First-principles data

Q: What does r2SCAN+D3(BJ)-ATM give for a zinc-on-copper substitution (ZnCu) in trigonal Pd7Cu2 (No. 162) (16.7% Zn doping)?
A: The average DOS within approximately ±0.4 eV of the Fermi level is 1.085 states/eV per atom.

Task: estimate the HSE result for a chromium-on-titanium substitution (CrTi) in rock-salt TiC (1 out of 16).
Answer: ΔE_sub 3.9 eV